First-principles data

| Crystal | System | Method | Remark | d(Al–O), shortest bond of the Al atom [Å] | Charge state of the Al atom by Bader charge partitioning [e] |
|---|---|---|---|---|---|
| Al on Ru's site in a stack of amorphous SiO2 between Ru(0001) electrodes with 1.1 more O per nm² | in the electrode's outer plane at interface 1, at a site bonded to 1 O + 9 Ru, 10.5×10¹³ per cm² | r²SCAN | one site in one model | 1.88 | 1.88 |
| Al on W's site in a stack of orthorhombic Hf0.5Zr0.5O2 between W(001) electrodes with 6.0 more O per nm² | in the electrode's outer plane at interface 1, at a site bonded to 2 O + 6 W, 7.5×10¹³ per cm² | r²SCAN | one site in one model | 1.82 | 2.19 |
| Al-for-Ti substitution in a metal-insulator-metal structure (TiN(111) electrodes, orthorhombic Hf0.5Zr0.5O2, 5.6 excess O per nm²) | in the electrode's outer plane at interface 1, at a site bonded to 3 N + 3 O, 6.3×10¹³ per cm² | r²SCAN | one site in one model | 1.93 | 2.56 |
| Al on Ti's site in a stack of amorphous Ta2O5 between TiN(001) electrodes with 5.2 more O per nm² | in the electrode's outer plane at interface 1, at a site bonded to 5 N + 1 O, 8.6×10¹³ per cm² | r²SCAN | one site in one model | 1.79 | 2.54 |
| Al on Ti's site in a stack of monoclinic HfO2(001) between Ti3AlC(001) electrodes | in the electrode's outer plane at interface 1, at a site bonded to 4 Al + 1 C + 1 O, 7.5×10¹³ per cm² | r²SCAN | one site in one model | 1.82 | 1.52 |